Calculated properties

(dimethylamino)trimethylsilane (DMATMS) adsorbed on the bare IrO2(110) surface, intact molecule, surface coverage 0.83 nm^-2 | r²SCAN+rVV10 (remark: distant slab atoms move, so it may depend on the cell's size; the thin slab distorts; at best metastable, as a reacted form is lower in r2SCAN+rVV10) | net Bader charge on the adsorbate 0.43 e | work function change on adsorption -1.49 eV
Ni(CO)* on Al-terminated NiAl(100) | rev-vdW-DF2 | net Bader charge on the adsorbate -1.92 e | work function change on adsorption (one adsorbate per 1.0 nm²) 0.61 eV | highest harmonic wavenumber of the adsorbate 1990 cm-1
Si3H8 adsorbed on Si-terminated IrSi(011) (axes b < a < c) precovered with 4.4 PF3 per nm², 1.57 nm² surface supercell | rev-vdW-DF2 | net Bader charge on the adsorbate 0.05 e | work function change on adsorption 0.04 eV | highest harmonic wavenumber of the adsorbate 2162 cm-1
CCCHCHCHCH ring adsorbed on Pt(111) | rev-vdW-DF2 | net Bader charge on the adsorbate -0.06 e | work function change on adsorption (one adsorbate per 1.29 nm²) -0.80 eV | highest harmonic wavenumber of the adsorbate 3101 cm-1
CO2 adsorbed on hydroxylated β-Ga2O3(010) with 5.8 terminal OH and 5.8 bridging OH per nm², intact molecule, surface coverage 0.73 nm^-2 | r²SCAN+rVV10 | net Bader charge on the adsorbate -0.02 e | vacuum level shift on adsorption 0.00 eV
Zr(NEtMe)4 adsorbed on Si(100)-(2×1), with one NH2 and one H on each dimer, and every NH2 on the same side of the row, intact molecule, surface coverage 0.42 nm^-2 | r²SCAN+rVV10 | net Bader charge on the adsorbate -0.01 e | vacuum level shift on adsorption 0.12 eV
O_ad on Cp/Ru(10-15) with a Cp surface density of 1.8 nm⁻², 1.69 nm² surface supercell | rev-vdW-DF2 | net Bader charge on the adsorbate -0.86 e | work function change on adsorption 0.11 eV | highest harmonic wavenumber of the adsorbate 541 cm-1
SiCl2I* on Co/Si-terminated CoSi2(110) | rev-vdW-DF2 (remark: some starts fell apart, so it may be short-lived) | net Bader charge on the adsorbate -0.10 e | work function change on adsorption (one adsorbate per 1.21 nm²) 0.26 eV | highest harmonic wavenumber of the adsorbate 502 cm-1
cyclo[CH2CH2CH2CH2CH2CH2CH2CH] adsorbed on Rh(100) | rev-vdW-DF2 | net Bader charge on the adsorbate -0.05 e | work function change on adsorption (one adsorbate per 1.16 nm²) -0.85 eV | highest harmonic wavenumber of the adsorbate 2963 cm-1
COOH on Ir(111) in the presence of preadsorbed EtCp (1.9 ligands/nm²), 1.61 nm² surface supercell | rev-vdW-DF2 | net Bader charge on the adsorbate -0.34 e | work function change on adsorption 0.17 eV | highest harmonic wavenumber of the adsorbate 3518 cm-1
adsorbed O3 on bare Cu(110), intact molecule, surface coverage 0.93 nm^-2 | r²SCAN+rVV10 (remark: at best metastable, as a reacted form is lower in r2SCAN+rVV10) | net Bader charge on the adsorbate -1.20 e | work function change on adsorption 0.46 eV
adsorbed ZrF on ZrSi2(021) (axes c < a < b) with Si termination | rev-vdW-DF2 | net Bader charge on the adsorbate 0.86 e | work function change on adsorption (one adsorbate per 0.92 nm²) 0.29 eV | highest harmonic wavenumber of the adsorbate 616 cm-1
Al(iPr-amd)Cl adsorbed on Al/Cu-terminated θ-CuAl2(101), iPr-amd: N,N'-diisopropylacetamidinate | rev-vdW-DF2 | net Bader charge on the adsorbate 0.29 e | work function change on adsorption (one adsorbate per 1.88 nm²) -0.72 eV | highest harmonic wavenumber of the adsorbate 3061 cm-1
ethyl mercaptan adsorbed on a bare ZrN(100) surface, intact molecule, surface coverage 0.73 nm^-2 | r²SCAN+rVV10 | net Bader charge on the adsorbate -0.10 e | work function change on adsorption -0.18 eV
SiHCl2/PtSi(011) (b < a < c setting, Si-terminated) with 6.3 Cl/nm² preadsorbed, 1.58 nm² surface supercell | rev-vdW-DF2 | net Bader charge on the adsorbate 0.22 e | work function change on adsorption 0.07 eV | highest harmonic wavenumber of the adsorbate 2216 cm-1
AlH3I on η2-CuAl(001) with mixed Al/Cu termination (cell axes ordered b < c < a) | rev-vdW-DF2 | net Bader charge on the adsorbate -1.18 e | work function change on adsorption (one adsorbate per 1.23 nm²) 0.72 eV | highest harmonic wavenumber of the adsorbate 1538 cm-1